optB88-vdW on rev-vdW-DF2 geometries predicts that an ordered monolayer of the phosphonic acid C8H19O3P (R-PO(OH)2 → RPO3H* + ½ H2, R = octyl) on pristine (111) facet of Rh (4.02 molecules/nm², 1 per cell) (remark: not checked against measurements; noisy by about 0.05 eV) has a work function of the surface without the monolayer of 5.47 eV.